Calculated properties

Crystal & Space group & Functional & Result \\
\hline
InGa₁₄Bi & Amm2 & DFT-r2SCAN & resistivity–mean free path product along the worst axis 13.4 ×10⁻¹⁶ Ω m² \\
La₆CoIr₂Pt & R3 & DFT-r2SCAN & resistivity–mean free path product along the worst axis 28.8 ×10⁻¹⁶ Ω m² \\
V₅W₂Al & I4/mmm & DFT-r2SCAN & resistivity–mean free path product along the worst axis 10.7 ×10⁻¹⁶ Ω m² \\
ScPdPtAu & I4̄m2 & DFT-r2SCAN & resistivity–mean free path product along the worst axis 22.1 ×10⁻¹⁶ Ω m² \\
ZrZn₃ & P6₃/mmc & DFT-r2SCAN & resistivity–mean free path product along the worst axis 15.8 ×10⁻¹⁶ Ω m² \\
Sr3NbO6 & P21/c & DFT-r2SCAN & resistivity–mean free path product along the worst axis 223 ×10⁻¹⁶ Ω m²; charge-current spin polarization Pj -100 % \\
La₃Ni₂Ga₄ & C2/m & DFT-r2SCAN & resistivity–mean free path product along the worst axis 32.8 ×10⁻¹⁶ Ω m² \\
Mg8Zr & I4/mmm & DFT-r2SCAN & resistivity–mean free path product along the worst axis 22.4 ×10⁻¹⁶ Ω m² \\
BaAu₂AsSe₄ & I222 & r2SCAN+rVV10 & resistivity–mean free path product along the worst axis 63.3 ×10⁻¹⁶ Ω m² \\
V₅As₄ & I4/m & DFT-r2SCAN & resistivity–mean free path product along the worst axis 46.4 ×10⁻¹⁶ Ω m² \\
Ti3C2N & Immm & DFT-r2SCAN & resistivity–mean free path product along the worst axis 12.3 ×10⁻¹⁶ Ω m² \\
TiMnAl₂ & P4/mmm & DFT-r2SCAN & resistivity–mean free path product along the worst axis 10.9 ×10⁻¹⁶ Ω m²; charge-current spin polarization Pj 7 % \\
Ti₈PdZn₃ & P4/mmm & DFT-r2SCAN & resistivity–mean free path product along the worst axis 33.7 ×10⁻¹⁶ Ω m² \\
Y₂IrPtIn₄ & Amm2 & DFT-r2SCAN & resistivity–mean free path product along the worst axis 17.9 ×10⁻¹⁶ Ω m² \\
Sc₄Zn₃Al & R3̄m & DFT-r2SCAN & resistivity–mean free path product along the worst axis 16.0 ×10⁻¹⁶ Ω m² \\
La₄In₅Ge₂ & P2/m & DFT-r2SCAN & resistivity–mean free path product along the worst axis 28.7 ×10⁻¹⁶ Ω m² \\